First-principles data

Within hybrid DFT (HSE06), Cd2GeS4 (space group I-4) is found to have a computed smallest valence-to-conduction band separation at the same k-point of 2.83 eV. Ca2Sb2S5 (space group P21/c) was studied in r²SCAN+rVV10, where its net spin moment equals 0.00 μB/atom. Within r²SCAN+D4, Bi8S3(0001) surface (space group R-3m) is found to have a surface energy σ of 0.22 J/m². Rb2Cd3O4 (space group Cm) was studied in DFT (r2SCAN), where its volume per atom equals 19.1 A^3/atom. Within DFT (r2SCAN), Pt3Cu4Ag (space group Pmmm) is found to have a volume per atom of 13.7 A^3/atom. Within G0W0@r²SCAN (with r²SCAN's spin-orbit coupling added), ordered AlSb0.5As0.5 (space group P-4m2) is found to have a computed G0W0+SOC direct band gap of 1.45 eV and a computed E_g,dir − E_g (G0W0+SOC) of 0.00 eV. Within DFT (r2SCAN), Ce2FeRu3 (space group R-3m) is found to have a largest atom-resolved magnetic moment of 2.82 μ_B, a volume magnetization μ_0M of 0.00 T, an abs(P(E_F)) of 0.00 % and an energy by which FM order is favored over the best competing order of -30 meV per magnetic atom. Within DFT (r2SCAN), tin ditelluride(01-12) surface (space group P-3m1) is found to have a surface energy σ of 0.17 J/m². CuCdAuSiTe4 (space group I-4) was studied in HSE06+D3, where its enthalpy of formation equals -0.16 eV per atom. Cd3MnTe4 (space group I-42m) was studied in DFT (r2SCAN), where its rigidity modulus equals 14 GPa and its E equals 37 GPa. TaW3 (space group Immm) was studied in the bands' velocities (r²SCAN, with PBEsol's spin-orbit correction), where its plasma energy ħω_p (r2SCAN) equals 6.14 eV. kilchoanite (tricalcium disilicate) was studied in DFT (r2SCAN), where its computed smallest valence-to-conduction band separation at the same k-point equals 5.41 eV.